Q: What does r²SCAN+U give for monoclinic LaMnO4 (P2_1/c) (at 300 K)?
A: The frequency below which heat is carried in 100 nm grains (50%) is 58 cm-1 and the frequency below which heat is carried in 100 nm grains (90%) is 225 cm-1.

Task: estimate the r²SCAN + SOC result for negative charge carriers (e⁻) in orthorhombic CuInHfS4 (Imma) (remark: The undoped crystal's own electrons and holes change the coefficient by 10 μV/K or more up to 10¹⁸ per cm³ at 600 K and up to 10¹⁹ at 900 K, and the second set's often at heavier doping and lower temperature too. Those values hang on the gap, and on giving electrons and holes the same relaxation time. r2SCAN usually makes a gap too narrow. HSE06 gives these bands a gap of 1.29 eV).
Answer: Seebeck coefficient at 600 K (doping 1e+18 per cm³) -421 μV/K, Seebeck coefficient at 600 K (doping 1e+19 per cm³) -275 μV/K, Seebeck coefficient at 600 K (doping 1e+20 per cm³) -122 μV/K and Seebeck coefficient at 600 K (doping 1e+21 per cm³) -56 μV/K

Q: What does r²SCAN+rVV10 and r²SCAN give for monoclinic Tl3Cu3Ta2S8 (C2)?
A: The largest shear thickness coupling k2 is 0.8 %, the largest clamped film e31f is 0.23 C/m² and the largest harvesting figure is 0.34 GPa.

Q: What does r²SCAN give for Ba3Sn2 (P43212)?
A: The electron Frohlich coupling is 0.662, the electron polaron binding is 7.7 meV, the electron polaron mass is 1.1 m_e and the mean longitudinal polar phonon is 12 meV.